DFT results

- rhombohedral Bi1 Ge2 Sb3 Te8 (R3m), ε_biax = +0.5% in the (0001) plane: PBE unit-cell parameter a 4.353 Å, cell parameter along the c axis 79.94 Å, crystallographic density D_x 6.609 g/cc, average nearest-neighbor distance 3.030 Å, minimum first-shell distance around Bi 3.088 Å, longest Bi bond length in the first coordination shell 3.362 Å